formula, case, method, remark, shortest Hf-N bond distance [Å], distance from Hf to its farthest bonded N neighbor [Å], minimum Hf–O bond distance to the substrate [Å], maximum bond length r_max(Hf–O_surf) [Å], perpendicular height above the outermost heavy atom of the adsorbate-free substrate [Å]
hydroxylated hexagonal La₂O₃(0001) surface at a coverage of 10.0 OH nm⁻², "Hf atom (in C9H24HfN3; bonded to 3 N, and to 2 O of the surface) of the adsorbed product of the step O-H* + Hf(NEtMe)4 → O-Hf(NEtMe)3* + HNEtMe, 0.83 nm⁻² coverage", r²SCAN+rVV10, "one of several forms of this termination; the surface is metastable, as it has a lower form; the product may have lower forms", 2.09, 2.15, 1.94, 2.19, 1.5